Calculated properties

[r2SCAN] TiMo₃ (R3̄m), -3% isotropic strain within the (112̄0) plane: mean atomic volume = 15 Å³/atom
[B3LYP] CsPbBr3 (P4/mbm): calculated smallest valence-to-conduction band gap at the same k-point = 3.155 eV
[HSE06] La₃In₂Ga (P3̄m1), +1.6% isotropic strain within the (112̄0) plane: mean atomic volume = 30 Å³/atom
[MACE-MPA-0 (machine-learned potential)] Ca2RuCuO6 (R3): bulk modulus B0 = 103 GPa
[PBEsol] TiPt3Au2 (Cmmm): mean density of states in a window of roughly ±0.2 eV centred on EF = 0.481 states/eV per atom, polycrystalline shear modulus in the Voigt-Reuss-Hill approximation = 79.72 GPa, VRH Young's modulus = 214.3 GPa, isotropic Poisson ratio (VRH) = 0.344, longitudinal acoustic velocity (polycrystalline average) = 4.282 km s⁻¹, vt (polycrystal) = 2.087 km s⁻¹
[HISS] Zn₃GeS₄ (Pmm2): CBM effective mass = 0.52 m_e
[HLE16] CdZrSi2O7 (C2) (remark: doubtful): CBM effective mass = 3.19 m_e
[r2SCAN+rVV10] NiC2N2SeS (Cm), spins up-up-down (remark: doubtful): ΔE with respect to the FM-start solution = 13.80 meV per Ni atom